Calculated properties

According to rev-vdW-DF2, TaHfCN(11-20) in R3m (film 6.3 angstroms in thickness) has a calculated band gap of 0.00 eV.

According to DFT-PBEsol, Mg6P3BrCl2 in R32 has an energy of formation of -0.89 eV/atom.

At the DFT-PBEsol level, a neutral vacancy on the Sn sublattice in cassiterite (SnO2) (24-atom simulation cell) shows a calculated widest gap near the Fermi level of 1.115 eV and a calculated gap between filled and empty levels of 0.000 eV. When undoped SnO2 (rutile, P42/mnm) is measured, the band gap is 3.7 eV.

At the DFT-PBE level, Ga5PAs2Sb2 in R3m (remark: doubtful: it includes the strain energy of another functional's geometry) shows an energy of formation of -0.23 eV/atom.

According to DFT-PBEsol, CuCaP(11-20) in P63/mmc (film 6.0 angstroms in thickness) has an ionization energy of 4.15 eV.

According to DFT-PBE, a neutral vacancy in hcp Ti (36-atom simulation cell) has a density of states within about 0.4 eV of the Fermi level of 1.297 states/eV per atom.

At the PET-MAD-S 1.6 (machine-learned potential) level, AlGaSb2(010) in Cm (film 8.8 angstroms in thickness) shows a surface energy of 0.62 J/m2.

According to DFT-r2SCAN, InScN2(11-20) in R-3m (film 8.2 angstroms in thickness) has an ionization energy of 4.02 eV.

At the DFT-r2SCAN level, a neutral vacancy on the Hf sublattice in AuHf2 in I4/mmm ((001) biaxial strain ε = -0.75%, 27-atom cell, Hf-rich limit) shows a defect formation energy of 3.48 eV.

According to DFT (LDA), Al2InSc3N6 in P4mm has a calculated widest gap near the Fermi level of 0.298 eV and a calculated gap between filled and empty levels of 0.298 eV.

According to DFT (LDA), NiTiSi2(100) in Pmmn (film 3.8 angstroms in thickness) has a work function of 4.88 eV.

At the DFT-PBE level, MgHfN2 in I-42d shows an energy of formation of -1.31 eV/atom.

At the SevenNet-0 (machine-learned potential) level, TiHf3O8 in Fmm2 shows a volume of 11.0 Å³/atom.

According to DFT-r2SCAN, a sheet of MoPBr (remark: doubtful) has an electron affinity of 3.17 eV.

At the r2SCAN+D3(BJ) level, TaZrS2Se2 in Pm shows a lattice constant a of 6.048 Å, a lattice constant b of 3.552 Å, a lattice constant c of 6.191 Å, a density of 6.170 g/cm³, a mean distance to the nearest neighbour of 2.528 Å and a β of the conventional cell of 90.31 °.

According to DFT-r2SCAN, a neutral vacancy on the Na sublattice in Na2Sb4O11 in R-3c (relative to the pure elements, supercell of 34 atoms) has a defect formation energy of 5.76 eV.

According to PET-OMat-S (machine-learned potential), a neutral S-on-Cd antisite in CdHgSTe in P3m1 (36-atom cell, from the pure elements) has a defect formation energy of 2.18 eV.

At the DFT-PBEsol level, a substitutional W impurity at the Mo site in MoVS2Se2 in P-6m2 (at a (0001) biaxial strain of +2.4% (ordered structure's axes), site fraction 1/4) shows a density of states within about 0.4 eV of the Fermi level of 0.246 states/eV per atom, a spin polarisation near the Fermi level of -14.58 %, a net spin moment of the cell of 3.488 μB and a largest spin moment on one atom of 1.075 μB.

At the rev-vdW-DF2 level, a substitutional P impurity at the Ge site in Si4C3Ge in Amm2 (sublattice concentration 1/4) shows a density of states within about 0.4 eV of the Fermi level of 0.097 states/eV per atom.

According to rVV10, ZrSnTe4 in C2/m has a volume of 32.7 Å³/atom.

According to DFT (LDA), Co6VTiN2 in Fm-3m has a calculated band gap of 0.00 eV.

According to DFT-PBEsol, NiCoSi(100) in Pnma (film 4.9 angstroms in thickness) has a density of states within about 0.2 eV of the Fermi level of 1.139 states/eV per atom.

At the LDA (VWN) level, GaZnPS in R3m shows a calculated widest gap near the Fermi level of 1.606 eV and a calculated gap between filled and empty levels of 1.606 eV.

At the DFT-PBE level, a neutral B-on-C antisite in B2CSe in R3m (28-atom cell, from the pure elements) shows a defect formation energy of 1.11 eV.

At the DFT-PBE level, ZnMg2O3(001) in Immm (film 13.6 angstroms in thickness) shows an electron affinity of 2.94 eV.

At the DFT-PBE level, RhMo(11-20) in P-6m2 (film 6.9 angstroms in thickness) shows a calculated band gap of 0.00 eV. In the lab, bulk RhMo (phase not stated) shows a band gap of 0 eV (a metal, no gap).

According to DFT-PBEsol, the (11-20) surface of SnGe2Se3 in P3m1 (8.0 Å film) has an electron affinity of 4.11 eV.

According to rev-vdW-DF2, a sheet of Fe2PCl in P4mm (4 layers) has a mean distance to the nearest neighbour of 2.317 Å, a height between the outermost atoms of 20.32 Å and a mean spacing of the layers of 5.702 Å.

At the HSEsol level, alpha-Rh2O3 shows a calculated widest gap near the Fermi level of 2.455 eV and a calculated gap between filled and empty levels of 2.455 eV. Experiment gives Rh2O3 (R-3c) a band gap of 1.4 eV (I).

According to DFT-HSE06, Al3As2Sb(100) in I-4m2 (film 8.3 angstroms in thickness) has a calculated smallest direct gap of 1.933 eV.

According to SevenNet-l3i5+D3(BJ) (machine-learned potential), 4H-SnS2 has an energy of formation of -0.54 eV/atom. In the lab, SnS2 (P-3m1) shows a formation enthalpy of -40 kcal/mol (298 K).

According to optB88-vdW, Pd (remark: doubtful) has a density of states within about 0.4 eV of the Fermi level of 1.569 states/eV per atom.